Q: What does DFT (r2SCAN) give for NaScSiO4 [Pnma]?
A: The hole eff. mass (b direction) is 1.5 m₀, the effective mass of holes in the c direction is 5.5 m₀ and the mh* along a is 42 m₀.

Q: What does r²SCAN+rVV10 give for AgIrCl6 [C2]?
A: The mh at 8° to the (100) plane normal is 2.0 m₀, the hole eff. mass (b direction) is 6.0 m₀ and the hole mass 8° off the c-axis is 6.1 m₀.

Task: estimate the DFT (r2SCAN) result for Ce2CdN2Se2 [P4_2/nmc].
Answer: effective mass of holes in the a–b plane 0.70 m₀ and effective mass of holes in the c direction 1.4 m₀

Task: estimate the r²SCAN+rVV10 result for TlCu(SO4)(OH) [P21/m].
Answer: m* of holes at 11° from the a-axis 30 m₀

Task: estimate the r²SCAN+rVV10 result for BaGd2Te4 [Pnma].
Answer: mh* along a 0.30 m₀, effective mass of holes in the c direction 1.1 m₀ and hole eff. mass (b direction) 1.7 m₀

Q: What does r²SCAN+rVV10 give for C15H18N2O4S [P-1]?
A: The hole mass 11° off the c-axis is 12 m₀ and the mh* (16° from b*) is 28 m₀.

Task: estimate the DFT (r2SCAN) result for Ag2SiP2 [I-42d].
Answer: effective mass of holes in the a–b plane 0.40 m₀ and effective mass of holes in the c direction 0.18 m₀

Task: estimate the r²SCAN+rVV10 result for Cs3RbK2Bi2 [P3m1].
Answer: effective mass of holes in the a–b plane 2.0 m₀ and effective mass of holes in the c direction 2.5 m₀

Q: What does DFT (r2SCAN) give for SrAg2O4 [I4_1/a]?
A: The effective mass of holes in the a–b plane is 4.4 m₀ and the effective mass of holes in the c direction is 5.2 m₀.

Task: estimate the r²SCAN+rVV10 result for K2P [R-3m].
Answer: effective mass of holes in the a–b plane 3.4 m₀ and effective mass of holes in the c direction 2.0 m₀

Q: What does r²SCAN+rVV10 give for As2Te2S [R-3m]?
A: The effective mass of holes in the a–b plane is 0.36 m₀ and the effective mass of holes in the c direction is 0.39 m₀.

Task: estimate the r²SCAN+rVV10 result for Cs3HgBr5 [Pnma].
Answer: effective mass of holes in the c direction 3.8 m₀, mh* along a 11 m₀ and hole eff. mass (b direction) 16 m₀

Task: estimate the r²SCAN+rVV10 result for C14H10BrN3 [Cc].
Answer: mh* along a 1.7 m₀

Task: estimate the r²SCAN+rVV10 result for TbBr3 [P63/mmc].
Answer: effective mass of holes in the a–b plane 0.90 m₀ and effective mass of holes in the c direction 9.1 m₀

Task: estimate the r²SCAN+U+rVV10 result for CoHfCl6 [C2/c].
Answer: hole eff. mass (b direction) 8.1 m₀, mh* along a 8.7 m₀ and effective mass of holes in the c direction 33 m₀

Q: What does DFT (r2SCAN) give for La2OS2 [Pnma]?
A: The effective mass of holes in the c direction is 0.78 m₀, the mh* along a is 1.3 m₀ and the hole eff. mass (b direction) is 3.0 m₀.

Task: estimate the DFT (r2SCAN) result for MgOsO4 [Cmmm].
Answer: effective mass of holes in the c direction 0.56 m₀, mh* along a 8.8 m₀ and hole eff. mass (b direction) 13 m₀

Q: What does r²SCAN+rVV10 give for C16H12BClN2 [P21]?
A: The mh* along a is 1.2 m₀.

Q: What does r²SCAN+U give for Fe14O15 [P-1]?
A: The m*h (25° off [111]) is 48 m₀.

Task: estimate the DFT (r2SCAN) result for BaErReN4 [P2_1/m].
Answer: hole eff. mass (b direction) 0.86 m₀, mh* along a 6.8 m₀ and out-of-plane hole effective mass (⊥ ab) 18 m₀

Task: estimate the r²SCAN+U result for Rb4Fe2O5 [C2/c].
Answer: m*h (17° off [101]) 13 m₀, m*h (16° off [10−1]) 22 m₀ and hole eff. mass (b direction) 23 m₀

Task: estimate the r²SCAN+U result for U2CmO6 [Cc].
Answer: hole eff. mass (b direction) 3.2 m₀ and hole mass 2° off the c-axis 6.3 m₀

Q: What does r²SCAN+rVV10 give for CsCuO [Cmcm]?
A: The effective mass of holes in the c direction is 0.29 m₀, the hole eff. mass (b direction) is 7.1 m₀ and the mh* along a is 9.6 m₀.

Q: What does r²SCAN+rVV10 give for C17H20O2 [P-1]?
A: The m*h (20° off [111]) is 2.5 m₀, the m*h (7° off [1−11]) is 7.7 m₀ and the m*h (28° off [10−1]) is 46 m₀.

Q: What does DFT (r2SCAN) give for NASICON-type RbTi2(PO4)3?
A: The effective mass of holes in the a–b plane is 2.6 m₀ and the effective mass of holes in the c direction is 6.0 m₀.

Q: What does DFT (r2SCAN) give for CsS2AtO8 [C2/m]?
A: The hole eff. mass (b direction) is 3.2 m₀, the hole effective mass at 6° from the normal to the ab plane is 25 m₀ and the m* of holes at 6° from the a-axis is 37 m₀.

Task: estimate the DFT (r2SCAN) result for Ba2VO2F5 [P-1].
Answer: m*h (9° off [11−1]) 14 m₀

Task: estimate the DFT (r2SCAN) result for Na2RuO3 [C2/m].
Answer: mh* along a 3.2 m₀ and hole eff. mass (b direction) 35 m₀

Q: What does r²SCAN+rVV10 give for C9H10ClN3O [P-1]?
A: The m* of holes at 4° from the a-axis is 3.1 m₀, the mh* (14° from b*) is 15 m₀ and the hole effective mass at 18° from the normal to the ab plane is 31 m₀.

Q: What does r²SCAN+rVV10 give for Ca2AgSbSe4 [P2/m]?
A: The hole eff. mass (b direction) is 0.32 m₀, the m*h (5° off [101]) is 0.68 m₀ and the m*h (6° off [10−1]) is 6.0 m₀.

Task: estimate the r²SCAN+U+rVV10 result for TlNiInBr6 [P312].
Answer: effective mass of holes in the a–b plane 1.4 m₀ and effective mass of holes in the c direction 0.62 m₀

Q: What does DFT (r2SCAN) give for SbP2O7 [P2_1/c]?
A: The m* of holes at 2° from the a-axis is 19 m₀ and the hole effective mass at 2° from the normal to the ab plane is 29 m₀.